Calculated properties

Boltzmann transport with scattering in proportion to the density of states (r2SCAN's bands fitted to HSE06's, with spin-orbit coupling) run on pyrite platinum diphosphide finished: Seebeck coefficient with 10²¹ electrons per cm³ at 600 K, with scattering in proportion to the density of states = -71 μV/K, Seebeck coefficient with 10²¹ holes per cm³ at 600 K, with scattering in proportion to the density of states = 38 μV/K
Boltzmann transport with scattering in proportion to the density of states (r2SCAN's bands fitted to HSE06's, with spin-orbit coupling) run on RaSr2PbTe4 [Pmmm], temperature: 600, bands: hse06, doping: 21 finished: Seebeck coefficient with 10²¹ electrons per cm³ at 600 K, with scattering in proportion to the density of states = -47 μV/K, Seebeck coefficient with 10²¹ holes per cm³ at 600 K, with scattering in proportion to the density of states = 90 μV/K
Boltzmann transport with scattering in proportion to the density of states (r2SCAN's bands fitted to HSE06's, with spin-orbit coupling) run on ruthenium disulfide (RuS₂) [Pnnm], temperature: 600, bands: hse06, doping: 21 finished: Seebeck coefficient with 10²¹ electrons per cm³ at 600 K, with scattering in proportion to the density of states = -2 μV/K, Seebeck coefficient with 10²¹ holes per cm³ at 600 K, with scattering in proportion to the density of states = 72 μV/K
Boltzmann transport with scattering in proportion to the density of states (r2SCAN's bands fitted to HSE06's, with spin-orbit coupling) run on vacancy-ordered double perovskite cesium tellurium bromide, temperature: 600, bands: hse06, doping: 21 finished: Seebeck coefficient with 10²¹ electrons per cm³ at 600 K, with scattering in proportion to the density of states = -2 μV/K, Seebeck coefficient with 10²¹ holes per cm³ at 600 K, with scattering in proportion to the density of states = 154 μV/K
scattering in proportion to the density of states in r2SCAN with spin-orbit coupling run on Co2 Ge5 Li3 Ni3 Sc1 Ti4 [C2], temperature: 600, doping: 21 finished: Seebeck coefficient with 10²¹ electrons per cm³ at 600 K, with scattering in proportion to the density of states = -111 μV/K, Seebeck coefficient with 10²¹ holes per cm³ at 600 K, with scattering in proportion to the density of states = 216 μV/K
Boltzmann transport with scattering in proportion to the density of states (r2SCAN's bands fitted to HSE06's, with spin-orbit coupling) run on pyrite-type zinc peroxide, temperature: 600, bands: hse06, doping: 21 finished: Seebeck coefficient with 10²¹ electrons per cm³ at 600 K, with scattering in proportion to the density of states = -237 μV/K, Seebeck coefficient with 10²¹ holes per cm³ at 600 K, with scattering in proportion to the density of states = 96 μV/K
Boltzmann transport with scattering in proportion to the density of states (r2SCAN's bands fitted to HSE06's, with spin-orbit coupling) run on Cu3O [P42/nnm], temperature: 600, bands: hse06, doping: 21 finished: Seebeck coefficient with 10²¹ electrons per cm³ at 600 K, with scattering in proportion to the density of states = 21 μV/K, Seebeck coefficient with 10²¹ holes per cm³ at 600 K, with scattering in proportion to the density of states = -31 μV/K
Boltzmann transport with scattering in proportion to the density of states (r2SCAN's bands fitted to HSE06's, with spin-orbit coupling) run on arsenic trisulfide (As₂S₃) [P6₃cm], temperature: 600, bands: hse06, doping: 21 finished: Seebeck coefficient with 10²¹ electrons per cm³ at 600 K, with scattering in proportion to the density of states = -112 μV/K, Seebeck coefficient with 10²¹ holes per cm³ at 600 K, with scattering in proportion to the density of states = 35 μV/K
Boltzmann transport with scattering in proportion to the density of states (r2SCAN's bands fitted to HSE06's, with spin-orbit coupling) run on CSe2 [Cmce] finished: Seebeck coefficient with 10²¹ electrons per cm³ at 600 K, with scattering in proportion to the density of states = -23 μV/K, Seebeck coefficient with 10²¹ holes per cm³ at 600 K, with scattering in proportion to the density of states = 14 μV/K
Boltzmann transport with scattering in proportion to the density of states (r2SCAN's bands fitted to HSE06's, with spin-orbit coupling) run on antimony telluroiodide (SbTeI) [R3̄], temperature: 600, bands: hse06, doping: 21 finished: Seebeck coefficient with 10²¹ electrons per cm³ at 600 K, with scattering in proportion to the density of states = -4 μV/K, Seebeck coefficient with 10²¹ holes per cm³ at 600 K, with scattering in proportion to the density of states = 57 μV/K